Simulation summary

Calculations on tetragonal KNbCl6 [#82] (temperature: 600, doping: 21) with r2SCAN meta-GGA yield a conductivity mass for n-type doping of 10²¹ cm⁻³ at 600 K of 4.29 m0, a Fermi surface complexity factor at an electron concentration of 10²¹ cm⁻³ and 600 K of 1.1, a (S²σ)_max for electron doping along the highest-PF axis (CRTA, τ = 10 fs, T = 600 K) of 29.8 μW/(cm K²), a hole conductivity effective mass at p = 10²¹ cm⁻³ and 600 K of 5.68 m0, a Fermi surface complexity factor at a hole concentration of 10²¹ cm⁻³ and 600 K of 0.9 and a (S²σ)_max for hole doping along the highest-PF axis (CRTA, τ = 10 fs, T = 600 K) of 30.1 μW/(cm K²).

With Boltzmann equation in PET-MAD, on a structure that the potential relaxed and DFT didn't, we obtain for orthorhombic SrZnO2 [#62] (temperature: 300) a relative weight of the Wigner coherence term in κ_lat at room temperature (BTE with an ML interatomic potential) of 7 %, a proportion of heat-carrying phonon scattering due to 4-phonon interactions at room temperature (Peierls-Boltzmann equation, machine-learning force field) of 5 % and a phonon MFP at 50% of cumulative κL at room temperature from the Boltzmann transport equation with an MLIP of 19.3 nm.

Calculations on orthorhombic CsPbAs [#44] with HSE06 hybrid DFT yield a calculated bandgap energy of 0.76 eV.

With r2SCAN meta-GGA, we obtain for KOs2Si2 [I4/mmm] a ΔEf of -0.08 eV atom⁻¹.

With DFT (PBEsol), we obtain for RhPb2 [I4/mcm] an ωln of 8.9 meV, a clean-limit London penetration depth of 54 nm, a ξ_clean of 635 nm and an electron–phonon coupling constant times mean square phonon energy of 55 meV².

Calculations on orthorhombic AgIrO3 [#63] with r2SCAN, from the optical spectrum yield a plasma frequency of the Drude term of 1.36 eV.

With r2SCAN+rVV10, we obtain for tetragonal RbN3 [#123] a cell volume per atom of 18.9 Å³ per atom.

Calculations on tetragonal CdAs2 [#98] with r2SCAN meta-GGA yield a cell volume per atom of 25.4 Å³ per atom.